Computed values

At the r2SCAN level, a self-trapped electron in Tb2Ti2O5S2 (I4/mmm) (remark: no self-trapped carrier was found) shows a trapping energy E<sub>trap</sub> of 0.00 eV. At the r2SCAN+rVV10 level, the (001) surface of C12H6Br2Cu2FeN8 (C2/c) (ending in H over H, from the bulk band edges) shows a valence band maximum below the vacuum level of 4.56 eV. According to r2SCAN, AuIn<sub>2</sub>(110) (Fm-3m, cubic) (terminated by AuIn<sub>2</sub> over AuIn<sub>2</sub>) has an outward displacement of the outermost Au atoms relative to the slab centre of -0.08 Å and an outward displacement of the outermost In atoms relative to the slab centre of 0.13 Å. According to r2SCAN, Tm<sub>2</sub>MgGe<sub>2</sub>(110) (P4/mbm, tetragonal) (terminated by 2 Mg over Tm) has a workfunction of 3.75 eV. According to r2SCAN with HSE06 band edges, the Zn interstitial in α-Al<sub>2</sub>O<sub>3</sub> (under the most favorable growth conditions for the defect) (remark: further charges may be stable) has an energy of defect formation with the Fermi level at the gap centre of 5.42 eV. According to r2SCAN+rVV10 with HSE06 band edges, the O self-interstitial in MoO<sub>3</sub>-II (chemical potential limit: equilibrium with host decomposition phases) has an energy of defect formation with the Fermi level at the gap centre of 2.07 eV. According to r2SCAN with HSE06 band edges, S-site Cl in defect-spinel Al<sub>2</sub>S<sub>3</sub> (Wyckoff site 16h, x = 0, y = 0.01, z = 0.08) has a (+/0) CTL above the VBM of 2.54 eV and a (+/0) CTL below the CBM of 0.05 eV. At the r2SCAN on a learned potential's paths level, Ca interstitial migration in fluorite CaF<sub>2</sub> (ion charge: 2, path: the easiest) shows a migration energy barrier of 2.46 eV. According to r2SCAN, AlB2-type TiB<sub>2</sub>(0001) (terminated by Ti over 2 B) has a workfunction of 4.82 eV. Experimentally, TiB2 (P6/mmm) has a work function of 4.1 eV (298 K). At the r2SCAN+rVV10 level, BaCa2Ir (Cmcm) shows a density of states at the Fermi energy including spin-orbit interaction of 0.62 per eV per atom. According to r2SCAN, the (11-22) surface of BaCa(CO3)2 (P321) (ending in O over 2 O, O, O and CaC and, on the other side, ending in O over O, O and Ba3C2O4) has an average surface energy of 0.55 J/m², an energy of occupied surface states above the valence band maximum of 0.83 eV and a tensile surface stress averaged over both faces and all in-plane directions of 0.1 N/m. According to HSE06, a Cd antisite on the Se site in Mg<sub>2</sub>CdSe<sub>3</sub> (Cc, monoclinic) (site 4a: 0.37 0.09 0.12) has a (4+/3+) CTL above the VBM of 0.02 eV, a (4+/3+) CTL below the CBM of 2.87 eV, a (3+/2+) CTL above the VBM of 0.12 eV, a (3+/2+) CTL below the CBM of 2.77 eV, a (2+/+) CTL above the VBM of 1.90 eV and a (2+/+) CTL below the CBM of 0.99 eV. According to HSE06, the Ga self-interstitial in ZnGa<sub>2</sub>S<sub>4</sub> (P-42m, tetragonal) has a (3+/+) CTL above the VBM of 2.03 eV, a (3+/+) CTL below the CBM of 1.15 eV, a (+/0) CTL above the VBM of 2.88 eV, a (+/0) CTL below the CBM of 0.29 eV, a (0/-) CTL above the VBM of 3.07 eV and a (0/-) CTL below the CBM of 0.11 eV. At the r2SCAN level, the (102) surface of GdCuAs2 (P4/nmm) (ending in CuAs over Gd) shows a site-projected magnetic moment of the outermost Gd atoms of 7.03 Bohr magnetons. At the r2SCAN with HSE06 band edges level, Sn-site Co in tetragonal rutile SnO<sub>2</sub> (remark: further charges may be stable) shows a (+/0) CTL above the VBM of 0.79 eV, a (+/0) CTL below the CBM of 2.05 eV, a (0/-) CTL above the VBM of 1.99 eV and a (0/-) CTL below the CBM of 0.85 eV. According to r2SCAN, CaIrO<sub>4</sub>(001) (P2<sub>1</sub>, monoclinic) (terminated by Ca over 2 O) has a workfunction of 3.18 eV.